Calculated properties

- Ca2Co3O8 in C2/m, no. 12: DFT-PBEsol magnetic moment 0.2 μB per atom
- NbVS4 in C2/m, no. 12: r2SCAN+D3(BJ) magnetic moment 0.3 μB per atom
- Rh2NiSn in Fm-3m, no. 225: DFT-r2SCAN magnetic moment 0.3 μB per atom [experimental value: saturation moment per atom 0.15 μB (L2_1 Heusler, 4.2 K, in 66 kOe field)]
- FeCo3Pd3 in Imm2, no. 44, (010) surface, 5.3 Å film: DFT-r2SCAN magnetic moment 1.5 μB per atom
- Fe2PtPdNi2 in P4/mmm, no. 123, (110) surface, 5.6 Å film: r2SCAN+rVV10 magnetic moment 1.5 μB per atom
- Mn4GaC2As in P-6m2, no. 187, (11-20) surface, 4.4 Å film: DFT (LDA) magnetic moment 1.1 μB per atom
- MnSnSe4 in C2/m, no. 12, 2D form, 1 layer: v2-sregTM magnetic moment 0.5 μB per atom
- UCuSb2 in P4/nmm, no. 129: N12 magnetic moment 0.6 μB per atom
- Ti2Nb2Mo2CoCu in P-4m2: AM05 magnetic moment 0.0 μB per atom
- CrGe2F6 in P-1, no. 2, 2D form, 2 layers: HISS magnetic moment 0.4 μB per atom
- Ti5Ga3 in I4/mcm, no. 140: DFT-r2SCAN magnetic moment 0.4 μB per atom
- FeCo6Ga3 in P21/m, (010) surface, 4.0 Å film: DFT-PBEsol magnetic moment 1.0 μB per atom
- CeCoSb2 in P4/nmm, no. 129: GAM magnetic moment 0.4 μB per atom
- VAl5, (10-10) thin film, about 13 Å thick ({11-20} on the underlying hexagonal axes), with Tl for the outermost Al: DFT-PBEsol magnetic moment 0.1 μB per atom
- sodium manganese trichloride in R-3, no. 148, (10-11) surface, 16.2 Å film: DFT-HSE06 magnetic moment 1.0 μB per atom
- ZrMnGe in I4/mmm, no. 139, (001) surface, 13.5 Å film: DFT-r2SCAN magnetic moment 1.1 μB per atom
- Co2Cu5 in Immm, no. 71: DFT-r2SCAN magnetic moment 0.5 μB per atom
- Cr2Te2BrI in Pmm2, no. 25, 2D form, 2 layers: HISS magnetic moment 1.0 μB per atom
- GdF3 in Pnma, (010) surface, 3.5 Å film: DFT-r2SCAN magnetic moment 1.8 μB per atom
- NbCo2 in P63/mmc, (10-10) surface, 12.2 Å film: DFT-r2SCAN magnetic moment 1.3 μB per atom
- EuAuAs in P63/mmc, no. 194, (11-20) surface, 4.4 Å film: DFT-r2SCAN magnetic moment 2.3 μB per atom
- Sr2CuFeO3S in P4/nmm, no. 129: DFT-HSE06 (remark: doubtful: a reported test of magnetic order or of stability may not show what is said of it) magnetic moment 0.6 μB per atom
- LaCoPoO6 in P312, no. 149, (11-20) surface, 10.4 Å film: HISS magnetic moment 0.1 μB per atom
- rubidium iron molybdate in P-3, no. 147, (10-10) surface, 14.8 Å film: DFT-PBEsol (remark: not the ground state) magnetic moment 0.4 μB per atom
- PdNi5 in P-6m2, no. 187, (11-20) surface, 6.3 Å film: HISS magnetic moment 0.8 μB per atom
- Rb2NaRuF6 in Fm-3m, no. 225: DFT-HSE06 magnetic moment 0.1 μB per atom
- Rh2Co in P-3m1, no. 164, (10-10) surface, 6.8 Å film: r2SCAN+rVV10 magnetic moment 1.1 μB per atom
- CaMn2Bi2 in P21/m, no. 11, (010) surface, 6.1 Å film: DFT (LDA) (remark: not the ground state) magnetic moment 1.4 μB per atom
- Y2Co3Ge in P63/mmc, no. 194, (10-10) surface, 13.4 Å film: HSE12s magnetic moment 0.8 μB per atom
- beta-RbCrCl3, (100) surface, 12.0 Å film: HISS (remark: not the ground state) magnetic moment 0.8 μB per atom
- VSCl in C2/m, no. 12, 2D form, 1 layer: PBEsol+SOC magnetic moment 0.7 μB per atom
- Mn3Co3Si2 in R3m, no. 160, (11-20) surface, 3.9 Å film: DFT-HSE06 magnetic moment 2.2 μB per atom